Simulation summary

With HSE06+D3, we obtain for (SF₃)(BF₄) [I4̄2m] a theoretical band-gap energy of 7.94 eV.
Calculations on CsAgTe [R3m] with r2SCAN+rVV10 yield a crystallographic density Dx of 5.25 g/cm³ and a crystal binding energy relative to isolated atoms of 2.83 eV/atom.
With r2SCAN meta-GGA, we obtain for Li4NiPdCu2H12 [R-3m] a bulk modulus of 81 GPa.
Calculations on MgSi₁₁C₁₁ [P3m1] (temperature: 300) with r2SCAN meta-GGA yield a r2SCAN BTE lattice thermal conductivity along c at 300 K of 53.14 W/(m K).
With r2SCAN+U, we obtain for Ca₉FeO₁₀ [C2/m] a heat of formation of -3.09 eV/atom.
With Boltzmann equation in PET-MAD, on a structure that the potential relaxed and DFT didn't, we obtain for Be₂B₂O₅ [Cc] (temperature: 300) a κC/(κP + κC) at 300 K (phonon BTE, ML potential) of 0.67 %, a 4ph share of the total scattering rate of heat-carrying phonons at 300 K (phonon BTE with an ML potential) of 1.5 %, a phonon MFP at 50% of cumulative κL at 300 K from the Boltzmann transport equation with an MLIP of 110.2 nm, a κL along a at 300 K (MLIP, BTE) of 79.42 W/(m K), a bb component of the lattice thermal conductivity tensor at 300 K (BTE with MLIP force constants) of 70.94 W/(m K) and a lattice thermal conductivity κL in the c direction at 300 K from the phonon BTE with a machine learning interatomic potential of 85.58 W/(m K).
With r2SCAN meta-GGA, we obtain for PdS [P4₂/mmc] a crystallographic density Dx of 6.10 g/cm³, a crystal binding energy relative to isolated atoms of 3.99 eV/atom and a Fermi-level density of states of 0.065 per eV per atom. Measurements on PdS (P42/m) find a cohesive energy of 3.8 eV per atom. Measurements on PdS (tetragonal, P42/m) find a density of 6.7 g/cm³ (298 K).
With r2SCAN meta-GGA, we obtain for Nb₁₃Ge₃ [Fm3̄] a theoretical band-gap energy of 0.00 eV.
With r2SCAN meta-GGA, we obtain for YBiTeO₆ [P2₁2₁2₁] a shear elastic modulus of 40 GPa and a Young's modulus (Y) of 104 GPa.
With a thermal average over PBEsol's bands (fitted to HSE06's, with spin-orbit coupling), we obtain for K₂Ge₂O₃ [R3̄m] (carriers: both) a m*_cond (electrons, HSE06 bands) of 0.526 mₑ.
With r2SCAN meta-GGA, we obtain for Gd₂MgSiO₆ [P2₁/c] a crystallographic density Dx of 7.30 g/cm³, an energy relative to competing phases of 53 meV/atom and a crystal binding energy relative to isolated atoms of 6.54 eV/atom.
With r2SCAN meta-GGA, we obtain for Mg₆Se₅S [C2/m] a crystallographic density Dx of 3.98 g/cm³, an energy relative to competing phases of 18 meV/atom and a crystal binding energy relative to isolated atoms of 3.65 eV/atom.
With r2SCAN meta-GGA, we obtain for Ti₂Co₂SnSe [P4̄m2] a volume of 15.7 Å3/atom.
With r2SCAN meta-GGA, we obtain for Sr₃Ti₃O₈ [Pmma] a theoretical band-gap energy of 0.00 eV.
With r2SCAN+D4, we obtain for ThPo₂Te₃ [Cmcm] a volume of 40.9 Å3/atom.
With r2SCAN meta-GGA, we obtain for KOsO3 [Pm-3m] a heat of formation of -1.44 eV/atom.
Calculations on La₄Al₃I₆ [P3̄1m] with r2SCAN meta-GGA yield a volume of 39.1 Å3/atom.
Calculations on SnBi₂Sb₂ (011̄5) [R3̄m] with r2SCAN+rVV10 yield a vacuum work function of 4.21 eV.
Calculations on HfGeTe₄ [Cmc2₁] (temperature: 300) with Boltzmann equation in the hybrid HSE06+D3 yield an average κL at 300 K (HSE06, BTE) of 3.78 W/(m K), a smallest principal value of the HSE06 BTE lattice thermal conductivity tensor at 300 K of 1.70 W/(m K), a highest-to-lowest directional ratio of lattice thermal conductivity κl at 300 K obtained by solving the BTE with HSE06 of 3.87, an average phonon broadening relative to mode frequency at 300 K from the BTE with the HSE06 hybrid functional of 0.83 % and a wave-like tunneling fraction of κL at 300 K from the Boltzmann transport equation with HSE06 of 1.30 %.
With HSE06 hybrid DFT, we obtain for Na6Pd3TeS5 [Cm] a theoretical min. direct gap of 1.84 eV.
Calculations on BaMg₂Bi₂ [Pnma] (temperature: 600, bands: hse06, carriers: electrons, doping: 19) with AMSET without the carriers' screening of phonons (r2SCAN's bands fitted to HSE06's, with spin-orbit coupling) yield an AMSET electron drift mobility at T = 600 K of 38 cm²/(V s), an electron drift mobility along the second-best axis at T = 600 K from AMSET of 15 cm²/(V s), a POP share of the total electron scattering rate at 600 K (pure crystal) of 96 %, an inverse electron lifetime due to polar phonons in the impurity-free crystal at 600 K of 121.0 per ps, a μn from AMSET at 600 K and 10¹⁹ electrons/cm³ of 36 cm²/(V s) and an electrical conductivity at an electron concentration of 10¹⁹ cm⁻³ and 600 K (AMSET) of 57 S/cm.
Calculations on Cu₂HgSnTe₂Se₂ [C2] with r2SCAN+rVV10 yield a heat of formation of -0.23 eV/atom.
With r2SCAN+rVV10, we obtain for SbTe2 [C2/m] a magnetic moment per atom of 0.00 μB per atom.
Calculations on Ra₆TmAc(BO₃)₆ [R3̄] with r2SCAN meta-GGA yield a crystallographic density Dx of 6.92 g/cm³.
Calculations on 1T-SnSe₂ [P3̄m1] with r2SCAN+rVV10 yield a shear elastic modulus of 20 GPa and a Young's modulus (Y) of 49 GPa.
With r2SCAN meta-GGA, we obtain for beta-NaFeO2-type LiGaS₂ a shear elastic modulus of 24 GPa and a Young's modulus (Y) of 62 GPa.
With HSE06 hybrid DFT, we obtain for B₄ON₃F [Cm] a theoretical min. direct gap of 6.31 eV.
With r2SCAN meta-GGA, we obtain for LaThSc₂Bi₂Sb₂ [R3̄m] a crystallographic density Dx of 7.66 g/cm³, an energy relative to competing phases of 42 meV/atom, a crystal binding energy relative to isolated atoms of 4.50 eV/atom and a Fermi-level density of states of 0.32 per eV per atom.
Calculations on Sc₂ZrSe₃ [P3̄m1] with r2SCAN+rVV10 yield a heat of formation of -1.62 eV/atom.
Calculations on MoReB₄ (202̄1) [P6̄m2] with r2SCAN meta-GGA yield a specific surface energy of 3.42 J m⁻².
Calculations on the (210) surface of LaInSe2 [Fd-3m] with r2SCAN+rVV10 (remark: perhaps lowered by a distortion) yield a specific surface energy of 0.54 J m⁻².
Calculations on Mn₂HS [Cmcm] with r2SCAN meta-GGA yield a bulk modulus of 28 GPa.